Simulation summary

[LAK ΔSCF on r²SCAN geometries] amorphous InGaZnO₄ quenched at 270 K/ps, metal atom (of those within 4 Å) whose 1s level changes most at interstitial H (charge +1) (remark: not checked against measurements; a learned potential made the glass; without the cell's charged background, about 0.2 eV higher per unit of positive charge; some sites include a lasting rearrangement of the glass): avg. ΔBE(Ga 2p) (12 Ga sites, vs. mean Ga BE of the defect-free film) = 0.34 eV, minimum Ga 2p core-level binding-energy shift over 12 Ga sites (relative to the Ga mean in the defect-free film) = -0.08 eV, Eb(Ga 2p, highest of 12 Ga sites) − Eb(Ga 2p, defect-free film mean) = 0.66 eV, mean Ga 2p core-level binding-energy shift over the 9 sites bonded to 4 O (relative to the Ga mean in the defect-free film) = 0.37 eV, mean Ga 2p core-level binding-energy shift over the 3 sites bonded to 5 O (relative to the Ga mean in the defect-free film) = 0.25 eV, avg. ΔBE(In 3d) (8 In sites, vs. mean In BE of the defect-free film) = 0.26 eV
[LAK ΔSCF on r²SCAN geometries] amorphous-phase Ga₂O₃, Ga atom (neighbours O at 1.84, 1.90, 1.91 and 2.00 Å; nearest metal Ga at 2.88 Å; 2.26 Å from the defect) at an O vacancy (charge +2; the missing O was bonded to 3 Ga; nearest metals Ga at 2.3 Å, Ga at 2.4 Å, Ga at 2.7 Å, Ga at 3.0 Å and Ga at 3.3 Å) (remark: not checked against measurements; a learned potential made the glass; without the cell's charged background, about 0.2 eV higher per unit of positive charge): ΔEB(Ga 2p) with respect to the pristine-film Ga average = 1.13 eV